Calculations on ordered Ba0.5Ca0.5RuO3 (I-42m) with SCAN (remark: doubtful: it includes the strain energy of another functional's geometry) yield an E_form of -1.98 eV atom⁻¹.

With GLLB-SC, we obtain for Ba2TiPbO6 (Fm-3m) (-3.6% biaxial strain in the (001) plane) a calculated VBM–CBM gap of 3.66 eV.

With HSE06, we obtain for Ga2InPAs2 (P3m1) (uniaxial strain ∥ [11-20]: +3%) (remark: doubtful: the step to a band edge, which was taken from another method's bands, may not hold here) a calculated minimum direct band gap of 0.295 eV.

With GGA-PBEsol, we obtain for TiZr2Sr3O9 (Cmmm) ([010]–[100] shear strain: +0.75%) (remark: doubtful: the cell may not be fully relaxed) a hole eff. mass (directional harmonic avg.) of 1.393 mₑ, a strain energy of 0.217 meV atom⁻¹ and a τ of 0.770 GPa.